r2SCAN gives rhombohedral AlB (space group R3m) a mean Al Bader volume of 11.2 Å^3 and a mean B Bader volume of 11.0 Å^3. r²SCAN+rVV10 predicts that trigonal NaInThCl6 (space group P-31c) has a mean Na Bader volume of 9.1 Å^3, a mean In Bader volume of 31.4 Å^3, a mean Th Bader volume of 20.2 Å^3 and a mean Cl Bader volume of 36.2 Å^3.